First-principles data

r2SCAN+rVV10 on r2SCAN geometries predicts that the recoil ejection of H from the surface of Si(111) with an on-top H monolayer (one per top Si) plus an additional 5.2 HF per nm² (primary knock-on atom H, 1.44 Å deeper than the outermost atom, 1 H–Si bond to the slab, directed along the normal toward vacuum, 1.15 nm² cell, 0 K) (remark: the same calculation in r2SCAN missed its lab check on differences between elements' cohesive energies) has a frozen-atom removal energy (to take neutral H far away with every atom frozen) of 3.72 eV. RPBE on r2SCAN geometries gives the recoil ejection of Si(CH3)3 from the surface of α-cristobalite SiO$_2$(101) with 2.4 OSiMe3 and 2.4 OH per nm² (whole Si(CH$_3$)$_3$ group kicked along the outward surface normal, 1 Si–O bond to the surface, group's Si atom 2.25 Å below the topmost atom, 1.63 nm² cell, 0 K) (remark: not checked against measurements) a frozen-atom removal energy (to take neutral Si(CH3)3 far away with every atom frozen) of 4.99 eV.